Simulation summary

tetragonal Br3ClH4Sr4 (space group I4mm, #107) by PBEsol -> orientationally averaged effective hole mass (harmonic average) 0.753 mₑ, modulus of rigidity (Hill average) 22.80 GPa, polycrystalline Young's modulus (Hill) 57.22 GPa, highest zone-center phonon frequency of the computed cell 937.1 cm-1, formation energy referenced to the P4/nmm phases of SrHCl and SrHBr 4.952 meV per atom, Poisson's ratio (Voigt–Reuss–Hill average) 0.255
Mg3ZnO4 (space group Pm-3m) by LDA (VWN) (remark: doubtful) -> orientationally averaged effective hole mass (harmonic average) 0.944 mₑ
α-AlH3, external pressure of 20 GPa by PBE -> orientationally averaged effective hole mass (harmonic average) 0.706 mₑ
alpha-quartz O2Si by LDA (remark: doubtful) -> orientationally averaged effective hole mass (harmonic average) 3.402 mₑ